Q: What does BLYP give for CrRu2MoN4 [P-3m1]?
A: The density of states within about 0.2 eV of the Fermi level is 1.002 states/eV per atom.

Q: What does PBEsol+SOC give for ZrSe2 [P4/nmm]?
A: The density of states within about 0.2 eV of the Fermi level is 0.128 states/eV per atom.

Q: What does PBEsol+SOC give for CrMn$_{2}$Fe [Fm$\bar{3}$m, No. 225] (remark: doubtful)?
A: The density of states within about 0.2 eV of the Fermi level is 0.932 states/eV per atom, the largest spin moment on one atom is 2.489 μB and the largest orbital moment on one atom, in size is 0.018 μB.

Q: What does OFR2 give for NbMoTe$_{4}$ [Amm2, No. 38] (+0.8% uniaxial deformation along [100])?
A: The density of states within about 0.2 eV of the Fermi level is 0.575 states/eV per atom.

Task: estimate the r2SCAN+rVV10 result for trigonal Ge$_{2}$Sb$_{2}$Te$_{5}$ (shear strain of +4.5% between the [1$\bar{1}$00] and [0001] directions) (remark: doubtful: the k-mesh, or the interpolation on it, may be too coarse).
Answer: density of states within about 0.2 eV of the Fermi level 0.102 states/eV per atom

Q: What does DFT (PBEsol) give for Sc3Mn2IrSnGe2 [Amm2] (+3% uniaxial strain along [010])?
A: The density of states within about 0.2 eV of the Fermi level is 0.722 states/eV per atom, the spin polarisation near the Fermi level is -26.83 %, the largest spin moment on one atom is 2.760 μB, the energy relative to the unstrained cell is 4.992 meV/atom and the uniaxial stress, positive in tension is 3.090 GPa.

Task: estimate the DFT (r2SCAN) result for Pb$_{4}$HgTe$_{5}$ [I4/mmm, No. 139] (remark: doubtful: the average over energy may be far from the value at the Fermi level itself, and can even change the other way).
Answer: density of states within about 0.2 eV of the Fermi level 0.142 states/eV per atom

Q: What does MS-PBEl give for TiWNiAl$_{5}$ [P2, No. 3]?
A: The density of states within about 0.2 eV of the Fermi level is 0.568 states/eV per atom.

Task: estimate the DFT (r2SCAN) result for Zr$_{2}$V$_{2}$B$_{3}$ [C2/m, No. 12] (+1% biaxial strain parallel to (010)).
Answer: density of states within about 0.2 eV of the Fermi level 0.601 states/eV per atom, energy relative to the unstrained cell 2.261 meV/atom and mean in-plane stress, positive in tension 2.624 GPa

Q: What does mBEEF give for Y$_{2}$AgCd [P4/mmm, No. 123]?
A: The density of states within about 0.2 eV of the Fermi level is 0.661 states/eV per atom and the mean Fermi velocity is 4.276 10⁵ m/s.

Task: estimate the r2SCAN+SOC result for CsFe$_{2}$P$_{2}$ [I4/mmm, No. 139] (in the CsFe$_{2}$As$_{2}$ lattice).
Answer: density of states within about 0.2 eV of the Fermi level 0.803 states/eV per atom and largest orbital moment on one atom, in size 0.011 μB

Q: What does DFT (PBEsol) give for Ba$_{2}$Pd$_{3}$ [R$\bar{3}$m, No. 166]?
A: The density of states within about 0.2 eV of the Fermi level is 0.158 states/eV per atom.

Q: What does DFT (r2SCAN) give for ZnAu$_{2}$Ga [P6$_{3}$/mmc, No. 194]?
A: The density of states within about 0.2 eV of the Fermi level is 0.183 states/eV per atom.

Q: What does DFT-LDA give for AgCuPS$_{4}$ [I$\bar{4}$, No. 82] (+0.75% biaxial strain parallel to (001)) (remark: doubtful: the average over energy may be far from the value at the Fermi level itself, and can even change the other way)?
A: The density of states within about 0.2 eV of the Fermi level is 0.605 states/eV per atom.

Task: estimate the hybrid DFT (HSE06) result for HfInS$_{2}$ [R$\bar{3}$m, No. 166].
Answer: density of states within about 0.2 eV of the Fermi level 0.289 states/eV per atom and mean Fermi velocity 8.086 10⁵ m/s

Task: estimate the rev-vdW-DF2 result for ScTlTe$_{3}$ [Cmc2$_{1}$, No. 36].
Answer: density of states within about 0.2 eV of the Fermi level 0.232 states/eV per atom

Task: estimate the DFT-LDA result for PdPt4 [C2/m] (+1% uniaxial strain along [010]).
Answer: density of states within about 0.2 eV of the Fermi level 1.901 states/eV per atom

Q: What does DFT (PBEsol) give for Zr5WZn2 [I4/mmm] (-3% biaxial strain in the (110) plane)?
A: The density of states within about 0.2 eV of the Fermi level is 1.074 states/eV per atom, the energy relative to the unstrained cell is 9.961 meV/atom and the mean in-plane stress, positive in tension is -2.914 GPa.

Task: estimate the LDA (VWN) result for TaRuCoGa [F$\bar{4}$3m, No. 216] (-2% biaxial strain parallel to (111)).
Answer: density of states within about 0.2 eV of the Fermi level 0.751 states/eV per atom, mean Fermi velocity 2.431 10⁵ m/s, spin polarisation near the Fermi level 19.26 % and largest spin moment on one atom 0.501 μB

Q: What does GAM give for PbSrCrSnO$_{6}$ [F$\bar{4}$3m, No. 216] (remark: doubtful: the average over energy may be far from the value at the Fermi level itself, and can even change the other way)?
A: The density of states within about 0.2 eV of the Fermi level is 0.455 states/eV per atom.

Task: estimate the r2SCAN+rVV10 result for alpha-MoB2 [P6/mmm].
Answer: density of states within about 0.2 eV of the Fermi level 0.475 states/eV per atom, mean Fermi velocity 6.664 10⁵ m/s, shear modulus (Hill average) 168.3 GPa, Young's modulus (Hill average) 428.9 GPa, elastic constant C11 622.0 GPa and elastic constant C12 133.9 GPa
When MoB2 (phase not stated) is measured, the Young's modulus is 569 GPa.

Q: What does SG4 give for Ge$_{4}$SiC [P3m1, No. 156] (-2% biaxial strain parallel to (0001))?
A: The density of states within about 0.2 eV of the Fermi level is 0.245 states/eV per atom, the energy relative to the unstrained cell is 7.756 meV/atom and the mean in-plane stress, positive in tension is -3.032 GPa.

Task: estimate the vdW-DF-cx result for Ti$_{5}$Al$_{2}$C$_{3}$ MAX phase.
Answer: density of states within about 0.2 eV of the Fermi level 0.344 states/eV per atom

Q: What does MS-PBEl give for Mg$_{2}$CdY$_{3}$Cu$_{3}$ [Amm2, No. 38] ((001) biaxial strain, ε$_{∥}$ = -2.25%, ε$_{⊥}$ = 0)?
A: The density of states within about 0.2 eV of the Fermi level is 0.750 states/eV per atom.